Computed values

* cubic Cu$_{3}$SbSe$_{4}$ (space group P$\bar{4}$3m), Bi-for-Se substitution, sublattice concentration 1/16: r²SCAN+SOC (remark: doubtful: it includes the strain energy of another functional's geometry) substitution energy 1.13 eV
* orthorhombic TaV$_{3}$Mo$_{4}$ (space group Pmmm), Ti-for-vanadium substitution (site 1 of 2), sublattice concentration 1/12: r²SCAN+SOC substitution energy 0.32 eV
* L10 AuCu (space group P4/mmm), Zn substituting for Cu, 1 in 16: optB88-vdW (remark: doubtful: it includes the strain energy of another functional's geometry) substitution energy -0.33 eV
* GeCu2O4 (space group C2/c), F substituting for O, 1 in 16: PBEsol (remark: doubtful: it relaxed to a cell whose proportions differ from the given one's by over 8%) substitution energy -0.67 eV
* Hg2Zn2SeTe3 (space group P-4m2), As substituting for Te (next to 2 Hg and 2 Zn), 1 in 12: r²SCAN+D4+SOC (remark: doubtful: it includes the strain energy of another functional's geometry) substitution energy 0.78 eV
* SrB4O7 (space group Pmn21), Zn substituting for B (site 2 of 2), 1 in 16: r2SCAN (remark: doubtful: the cell isn't fully relaxed) substitution energy 5.80 eV
* monoclinic GeSi$_{4}$C$_{4}$Sn (space group Cm), Ga-for-Ge substitution, sublattice concentration 1/5: HSE06 substitution energy -0.23 eV
* PdSe2 (space group Pa-3), Be substituting for Pd, 1 in 8: r²SCAN+D3(BJ)-ATM+SOC (remark: doubtful: it includes the strain energy of another functional's geometry) substitution energy 0.36 eV
* Ta3V7Ge6 (space group P-62m), C substituting for Ge (next to 2 Ge, 2 Ta and 7 V), 1 in 12: r2SCAN substitution energy 1.65 eV
* rhombohedral GaS (space group R$\bar{3}$m), Ta-for-Ga substitution, sublattice concentration 1/14: MACE-MPA-0+D3(BJ) (machine-learned potential) substitution energy 1.43 eV
* B20 PtAl (space group P2$_{1}$3), Nb-for-Pt substitution, sublattice concentration 1/16: MACE-MPA-0 (machine-learned potential) substitution energy 2.51 eV
* Au3SnP7 (space group P21/m), Sb substituting for Sn, 1 in 4: SCAN+rVV10 (remark: doubtful: it includes the strain energy of another functional's geometry) substitution energy 0.99 eV